{"formula": "MoSe2/Ga2Se3 heterobilayer with polar α-In2Se3-type Ga2Se3", "case": "cells: 2×2 on √3×√3, twist: 30°, polar layer: strained to match, dipole away from MoSe2, sixfold side at the interface", "xc": "HSE06-D3(BJ) on r²SCAN+rVV10 geometries", "remark": "not checked against measurements", "electrostatic potential step ΔV (upper minus lower vacuum) [V]": -1.263}
{"formula": "W", "sg": "Im-3m", "case": "in shear on (112) along [11-1], other stresses relaxed", "xc": "DFT (r2SCAN)", "lowest Christoffel eigenvalue ρv² over all propagation directions at 21% shear strain [GPa]": 49.3, "lowest Christoffel eigenvalue ρv² over all propagation directions at 28% shear strain [GPa]": 10.4}